{"formula": "gas-phase reaction TeCl(OiPr) → TeCl + OiPr", "xc": "PBE0-D3(BJ)", "d(Te-O) to the leaving ligand in the reactant [Å]": 1.930, "total Wiberg-Mayer bond order to the leaving ligand": 0.86, "relaxed force constant of the bond that breaks [N/m]": 345, "q_Bader(LG), reactant (LG = leaving group) [e]": -0.52, "electronic bond dissociation energy without fragment relaxation [kJ/mol]": 256}
{"formula": "gas-phase reaction Te(OtBu)2 → Te(OtBu) + OtBu", "xc": "PBE0-D3(BJ)", "d(Te-O) to the leaving ligand in the reactant [Å]": 1.945, "total Wiberg-Mayer bond order to the leaving ligand": 0.82, "relaxed force constant of the bond that breaks [N/m]": 317, "q_Bader(LG), reactant (LG = leaving group) [e]": -0.56, "electronic bond dissociation energy without fragment relaxation [kJ/mol]": 258}